{"formula": "Cmcm ZrSi2(010) on P21/c HfO2(10-1)", "xc": "r2SCAN+rVV10", "remark": "this method failed a lab check: work of separation", "work of separation [J/m²]": 1.48}